compound, functional, log10 of the forward rate constant in s⁻¹ at 200 °C, log10 of the forward rate constant in s⁻¹ at 300 °C, log10 of the forward rate constant in s⁻¹ at 400 °C, "log10 of the reverse rate constant in s⁻¹ at 300 °C, per site at unit coverages"
the reaction SiCl2F* → SiClF* + Cl* on Si-terminated CoSi2(111), harmonic transition-state theory on RPBE//rev-vdW-DF2, 8.7, 9.4, 9.9, 11.0